Calculated properties

Compound	Symmetry	Theory	Result
LaCu	Cmcm, No. 63	r²SCAN	states at the Fermi level per eV per atom of its element (La 5d) 1.04; states at the Fermi level per eV per atom of its element (La 4f) 0.11; states at the Fermi level per eV per atom of its element (Cu 3d) 0.065
TiCrAg	P4/nmm, No. 129	r²SCAN	states at the Fermi level per eV per atom of its element (Ti 3d) 0.40; states at the Fermi level per eV per atom of its element (Cr 3d) 0.12; states at the Fermi level per eV per atom of its element (Ag 4d) 0.024
Pd₂InS₃	P-3m1, No. 164	r²SCAN	states at the Fermi level per eV per atom of its element (Pd 4d) 0.40; states at the Fermi level per eV per atom of its element (In 5s) 0.10; states at the Fermi level per eV per atom of its element (In 5p) 0.30; states at the Fermi level per eV per atom of its element (S 3p) 0.30
CrMn₂	P-3m1, No. 164	r²SCAN	states at the Fermi level per eV per atom of its element (Cr 3d) 0.47; states at the Fermi level per eV per atom of its element (Mn 3d) 0.48
NiMnSe₃	R-3, No. 148	r²SCAN	states at the Fermi level per eV per atom of its element (Ni 3d) 0.15; states at the Fermi level per eV per atom of its element (Mn 3d) 0.14; states at the Fermi level per eV per atom of its element (Se 4p) 0.16
Ca₂Mg₃Pt₂	C2/m, No. 12	r²SCAN	states at the Fermi level per eV per atom of its element (Ca 3d) 0.45; states at the Fermi level per eV per atom of its element (Pt 5d) 0.14
HfTi₂Ni₃PdAs₄	Pm, No. 6	r²SCAN	states at the Fermi level per eV per atom of its element (Hf 5d) 0.20; states at the Fermi level per eV per atom of its element (Ti 3d) 0.39; states at the Fermi level per eV per atom of its element (Ni 3d) 0.17; states at the Fermi level per eV per atom of its element (Pd 4d) 0.071; states at the Fermi level per eV per atom of its element (As 4s) 0.004; states at the Fermi level per eV per atom of its element (As 4p) 0.063
TlAuSnTe₂	P2/c, No. 13	r²SCAN+rVV10	states at the Fermi level per eV per atom of its element (Te 5p) 0.082
CoIrZnGa	F-43m	r²SCAN	states at the Fermi level per eV per atom of its element (Co 3d) 0.34; states at the Fermi level per eV per atom of its element (Ir 5d) 0.22; states at the Fermi level per eV per atom of its element (Zn 3d) 0.015; states at the Fermi level per eV per atom of its element (Ga 4s) 0.023; states at the Fermi level per eV per atom of its element (Ga 4p) 0.16
TiW	Fd-3m, No. 227	r²SCAN	states at the Fermi level per eV per atom of its element (Ti 3d) 1.63; states at the Fermi level per eV per atom of its element (W 5d) 0.73
Pd₃Ag₄Au₄	Immm, No. 71	r²SCAN	states at the Fermi level per eV per atom of its element (Pd 4d) 0.31; states at the Fermi level per eV per atom of its element (Ag 4d) 0.043; states at the Fermi level per eV per atom of its element (Au 5d) 0.092
SrRhCuZn	R3m	r²SCAN	states at the Fermi level per eV per atom of its element (Sr 4d) 0.33; states at the Fermi level per eV per atom of its element (Rh 4d) 0.49; states at the Fermi level per eV per atom of its element (Cu 3d) 0.073; states at the Fermi level per eV per atom of its element (Zn 3d) 0.013
La₃RuAl₃Si₂	P-62m, No. 189	r²SCAN	states at the Fermi level per eV per atom of its element (La 5d) 0.68; states at the Fermi level per eV per atom of its element (La 4f) 0.051; states at the Fermi level per eV per atom of its element (Ru 4d) 0.66; states at the Fermi level per eV per atom of its element (Al 3p) 0.30; states at the Fermi level per eV per atom of its element (Si 3p) 0.13
HoRu2Si2	I4/mmm	r²SCAN	states at the Fermi level per eV per atom of its element (Ho 5d) 0.53; states at the Fermi level per eV per atom of its element (Ru 4d) 0.48; states at the Fermi level per eV per atom of its element (Si 3p) 0.17
La₂Pt₆Al	P-3m1, No. 164	r²SCAN	states at the Fermi level per eV per atom of its element (La 5d) 0.23; states at the Fermi level per eV per atom of its element (La 4f) 0.027; states at the Fermi level per eV per atom of its element (Pt 5d) 0.16; states at the Fermi level per eV per atom of its element (Al 3p) 0.22
GaV₄N₂S	P-6m2, No. 187	r²SCAN	states at the Fermi level per eV per atom of its element (Ga 4s) 0.010; states at the Fermi level per eV per atom of its element (Ga 4p) 0.14; states at the Fermi level per eV per atom of its element (V 3d) 1.17; states at the Fermi level per eV per atom of its element (N 2p) 0.14; states at the Fermi level per eV per atom of its element (S 3p) 0.17